Simulation summary

- trigonal GaSb (space group P3m1), neutral Ga monovacancy (V_{Ga}), 36-atom cell, Sb-rich: PET-OMAD-S (machine-learned potential) formation enthalpy 1.70 eV
- wurtzite ZnSe (space group P6_3mc): LDA (remark: doubtful: it includes the strain energy of another functional's geometry) ΔEf -0.65 eV atom⁻¹; vs lab value: ZnSe (F-43m): formation enthalpy = -39.9 kcal/mol